Calculated properties

When ZrGeSb (P4/nmm) is calculated with DFT-r2SCAN, the average volume per atom is 21.2 Å3/atom.
We ran r2SCAN+U+rVV10 on CoOHF (Pmn2$_{1}$) and found that its average volume per atom is 9.0 Å3/atom.